Simulation summary

With HSE06@PBE, we obtain for a two-dimensional (2D) nanosheet of Mg2ZnCl6 a conduction band minimum below the vacuum level of 2.78 eV.
With HSE06@PBE, we obtain for the (0001) surface of SnO2 (space group P3121) (10.4 Å film) a conduction band minimum below the vacuum level of 5.36 eV. Measurements on SnO2 (P42/mnm) find an electron affinity of 4.5 eV.
Calculations on the 2H-aluminium nitride (10-10) surface (13.6 Å thick film) with BLYP yield a conduction band minimum below the vacuum level of 2.37 eV. Experiment gives AlN (wurtzite, P63mc) an electron affinity of 1.9 eV (298 K).
Calculations on a neutral Se-on-Ge antisite (site 1 of 2) in a sheet of GeAsSe (24-atom cell) with HSE06@PBE (remark: doubtful) yield a conduction band minimum below the vacuum level of 3.94 eV.
Calculations on the InGaAsBi (11-20) surface (space group R3m) (8.8 Å thick film) with DFT-PBE yield a conduction band minimum below the vacuum level of 3.66 eV.
Calculations on the InGa5As6 (010) surface (space group Cm) (12.4 Å thick film) with DFT-PBE yield a conduction band minimum below the vacuum level of 4.14 eV.
With DFT-PBEsol, we obtain for the beta-trigermanium tetranitride (0001) surface (space group P63/m) (4.6 Å thick film) a conduction band minimum below the vacuum level of 5.75 eV.
Calculations on the rock-salt potassium fluoride (001) surface (13.6 Å thick film) with DFT-r2SCAN yield a conduction band minimum below the vacuum level of 0.38 eV.
With DFT-PBEsol, we obtain for the NaCl-type lithium hydride (110) surface (7.0 Å thick film) a conduction band minimum below the vacuum level of 1.37 eV.
Calculations on the InGaAl2N4 (11-20) surface (space group P3m1) (8.1 Å thick film) with AM05 yield a conduction band minimum below the vacuum level of 3.98 eV.
With AM05, we obtain for the HfSnS4 (010) surface (space group Pc) (6.3 Å thick film) a conduction band minimum below the vacuum level of 5.28 eV.
With DFT-PBEsol, we obtain for the InGaN2 (100) surface (space group Pmn21) (10.0 Å thick film) a conduction band minimum below the vacuum level of 4.68 eV.
With RPBE, we obtain for the ScAlN2 (001) surface (space group I41/amd) (8.4 Å thick film) a conduction band minimum below the vacuum level of 2.26 eV.
Calculations on the CdMgO2 (10-10) surface (space group R-3m) (4.5 Å thick film) with HSE03 yield a conduction band minimum below the vacuum level of 4.58 eV.
Calculations on the SnSSe (110) surface (space group Imma) (8.0 Å thick film) with DFT-PBEsol yield a conduction band minimum below the vacuum level of 5.13 eV.
With r2SCAN+rVV10, we obtain for a two-dimensional (2D) nanosheet of SnPtS2Se2 (space group P2/m) (1L nanosheet) a conduction band minimum below the vacuum level of 4.83 eV.
With DFT-PBEsol, we obtain for the (11-20) surface of Sn2GeSeTe2 (space group P3m1) (8.5 Å film) a conduction band minimum below the vacuum level of 4.09 eV.
Calculations on a sheet of Hf3ZrSe8 (space group P2/m) (2 layers) with PBE+D3(BJ) yield a conduction band minimum below the vacuum level of 5.10 eV.
With DFT-PBEsol, we obtain for the copper thiogallate (11-20) surface (space group P3m1) (5.6 Å thick film) a conduction band minimum below the vacuum level of 4.44 eV.
Calculations on a slab cut parallel to the (001) plane of barium dichloride (around 9 angstroms thick, outermost chlorine swapped out for iodine) with DFT-HSE06 yield a conduction band minimum below the vacuum level of 1.82 eV.
With HSE06@PBE, we obtain for the Ga5P4Sb (100) surface (space group Imm2) (8.0 Å thick film) a conduction band minimum below the vacuum level of 3.77 eV.
Calculations on the (11-20) surface of MgSiO3 (space group R3c) (9.8 Å film) with HSE06@PBE yield a conduction band minimum below the vacuum level of 2.57 eV.
Calculations on the ferroelectric sodium nitrite (010) surface (13.7 Å thick film) with DFT-r2SCAN yield a conduction band minimum below the vacuum level of 4.29 eV.
With WC, we obtain for the hexagonal zinc monosulfide (11-20) surface (5.8 Å thick film) a conduction band minimum below the vacuum level of 3.61 eV. As measured, ZnS (zincblende, F-43m) has an electron affinity of 3.9 eV.